DFT results

According to RPBE on rescaled PBEsol geometries, a freestanding 4.99 nm thick membrane with (110) surface orientation, made of AlCo (Pm3̄m) (25 ML thick) has a density of states at the Fermi level of 0.385 states/(eV atom).
According to DFT (PBEsol), Si randomly substituted for Co in CoSi (P2₁3) (6.2 defects per 100 lattice sites, i.e. 12% of the Co sublattice) (remark: not fully relaxed) has a density of states at the Fermi level of 0.45 states/(eV atom).
At the RPBE on rescaled r²SCAN geometries level, a freestanding 0.59 nm thick membrane with (101) surface orientation, made of MoSi₂ (I4/mmm) (atomic layers: 6, termination: Si on Mo (both surfaces), as-cut outer layer spacing: 0.99 Å, adsorbate: O (ordered, top surface), coverage: 7.4 atoms/nm²) shows a DOS at E_F per conductor atom of 0.826 states/(eV atom).
At the r²SCAN on PBEsol geometries level, O randomly substituted for N in W₂N (I4₁/amd) (12.0 defects per 100 lattice sites, i.e. 36% of the N sublattice) shows a density of states at the Fermi level of 0.52 states/(eV atom).
At the RPBE on rescaled r²SCAN geometries level, a freestanding 1.86 nm thick membrane with (111) surface orientation, made of Cu (Fm3̄m) (9 atomic layers thick, top surface covered by an ordered hydrogen overlayer at 9 atoms nm⁻²) shows a DOS at E_F per conductor atom of 0.317 states/(eV atom).
According to r²SCAN on PBEsol geometries, B randomly substituted for Si in CoSi₂ (Fm3̄m) (12.1 defects per 100 lattice sites, i.e. 18% of the Si sublattice) (remark: many defects may have changed form on relaxing) has a density of states at the Fermi level of 0.29 states/(eV atom).
According to DFT (r2SCAN), a freestanding 3.03 nm thick membrane with (111) surface orientation, made of AlIr (Pm3̄m) (atomic layers: 35, termination: Al on both faces) has a density of states at the Fermi level of 0.191 states/(eV atom).
According to DFT (PBEsol), randomly placed Si atoms on V sites in V3Si (Pm-3n) (6.2 per 100 lattice sites, or 8% of the V sites) has a density of states at the Fermi level of 0.94 states/(eV atom).